DFT results

At the DFT-PBEsol level, a substitutional Sb impurity at the Au site (next to 9 Au and 3 Sn) in zeta′-Au<sub>5</sub>Sn (1 out of 20) (remark: doubtful) shows a ΔE<sub>sub</sub> of 0.6 eV.
At the r2SCAN+rVV10 level, Sc<sub>2</sub>ZrTi<sub>3</sub>Nb<sub>2</sub>C<sub>8</sub> (C2/m, No. 12) shows a mean density of states in a window of roughly ±0.4 eV centred on E<sub>F</sub> of 0.161 states/eV per atom and a ΔE<sub>mix</sub> vs. Imma ScZr<sub>2</sub>NbC<sub>4</sub> and Imma ScTi<sub>2</sub>NbC<sub>4</sub> of 26.36 meV per atom.
At the DFT-PBEsol level, CaSc<sub>4</sub>Ni<sub>5</sub> (1 1 0) (P4/mmm, No. 123) (thickness t = 4.5 Å) shows a mean density of states in a window of roughly ±0.2 eV centred on E<sub>F</sub> of 0.799 states/eV per atom.
According to DFT-HSE06, ScZrIr<sub>2</sub> (P4/mmm, No. 123) has a mean density of states in a window of roughly ±0.4 eV centred on E<sub>F</sub> of 0.396 states/eV per atom.
According to TM, BaCaZnAs<sub>2</sub> (1 1 0) (Cmc2<sub>1</sub>, No. 36) (thickness t = 16.7 Å) (remark: doubtful: it includes the strain energy of another functional's geometry) has a specific surface energy of 1.0 J/m2.
At the DFT-PBEsol level, Ti<sub>4</sub>MoCo<sub>3</sub> (1 1 0) (P4/mmm, No. 123) (thickness t = 8.5 Å) shows a calculated band-gap energy of 0.0 eV.
At the DFT-r2SCAN level, ordered Ba<sub>0.5</sub>Sr<sub>0.5</sub> (10-10) (P-3m1, No. 164) (thickness t = 7.4 Å) (remark: doubtful) shows a mean density of states in a window of roughly ±0.2 eV centred on E<sub>F</sub> of 2.036 states/eV per atom.
According to SevenNet-0 (machine-learned potential), InAl4As2Sb3 (R3m) has a compression modulus of 50 GPa.
At the DFT-HSE06 level, the (100) surface of RbKSc2As2O (I4mm) (8.7 Å film) shows an electron affinity of 1.5 eV.
At the WC level, AlSb (0 1 0) (Cm, No. 8) (thickness t = 6.4 Å) shows a work function Φ of 3.9 eV. In the lab, AlSb (zincblende, F-43m) shows a work function of 4.86 eV.
According to DFT-HSE06, Sr<sub>2</sub>Zn<sub>2</sub>GeSn (11-20) (P-6m2, No. 187) (thickness t = 4.5 Å) (remark: doubtful: this k-mesh is coarse for a metal) has an electron affinity of 2.6 eV.
According to BEEF-vdW, Fe<sub>3</sub>Co<sub>2</sub>Pt<sub>4</sub> (1 0 0) (C2/m, No. 12) (thickness t = 7.9 Å) has a magnetic moment of 1.6 μ_B/atom.
According to PBEsol+D3(BJ), a neutral Ge-on-Si antisite (next to 4 Sn) in Sn5GeSi4 (Cm) (30-atom cell, from the pure elements) (remark: doubtful: it includes the strain energy of another functional's geometry) has a defect formation energy of -0.2 eV.
At the SevenNet-0 (machine-learned potential) level, Fe<sub>5</sub>Pt<sub>2</sub>Pd<sub>2</sub>Ni (1 1 0) (P4mm, No. 99) (thickness t = 3.7 Å) shows a specific surface energy of 1.4 J/m2.
According to DFT-HSE06, Cd<sub>4</sub>ZnSTe<sub>4</sub> (11-20) (R3m, No. 160) (thickness t = 8.9 Å) has a calculated band-gap energy of 2.2 eV.
According to HSEsol, BaSr<sub>2</sub>Mg<sub>3</sub>O<sub>6</sub> (C2, No. 5) has a conduction-band effective mass of 0.41 m_e.